Simulation summary

Calculations on the band of the bend of OH bonded to Si (mixed with the Si-O stretch of OH bonded to Si; motion of the slab's own bonds; 2 modes per cell) at the reacting site before the step O-H* + MoCl5 → O-MoCl4* + HCl on hydroxylated (101) face of α-cristobalite SiO$_2$ with 4.9 OH nm⁻² present as single silanols (cell area 1.6 nm²) with rev-vdW-DF2 (remark: such values missed their lab check in r2SCAN+rVV10) yield a harmonic band position averaged over modes with intensities as weights of 977 cm⁻¹.
With r2SCAN+rVV10, we obtain for the band of the O-H stretch of hydrogen-bonded OH bonded to two Al (the lower in wavenumber of 2 such; one mode per cell) at the reacting site before the step O-H* + O-HfCl3* → (O)2HfCl2* + HCl (earlier: HfCl4 binds at O-H and loses Cl as HCl) on (0001)-oriented α-Al$_2$O$_3$ with a hydroxylated surface (15.3 bridging OH sites/nm²) (cell area 1.4 nm²) (remark: such values missed their lab check in r2SCAN+rVV10; rough for a hydrogen-bonded group) a fundamental frequency in the Morse oscillator model of 3402 cm⁻¹.
With DD-PBE0 + transition-state theory with r2SCAN prefactors, we obtain for H_i in a-In-Ta-O (In:Ta = 5:1) (mean value over the sites) (remark: a learned potential made the glass; not checked against measurements; leaves out hops that are too fast for the theory, which lowers the mean) a log₁₀ Γ (Γ in s⁻¹), minimum-barrier O-to-O proton hop, charge +1, T = 400 °C of 8.4.
With HSE06 on r2SCAN geometries, we obtain for Ni on Si's site at the Frank partial of vacancy type in Si (Fd-3m) (Burgers vector 1/3⟨111⟩, line along ⟨110⟩, fault plane (111), core structure: 5/7 ring, with every atom fourfold, one defect per 15.4 Å of line) (remark: the same calculation in r2SCAN missed its lab check) a binding energy to the dislocation (positive = attractive) at a Fermi level 0.17 eV above the VBM of 2.16 eV and a binding energy to the dislocation (positive = attractive) at a Fermi level 0.92 eV above the VBM of 1.98 eV.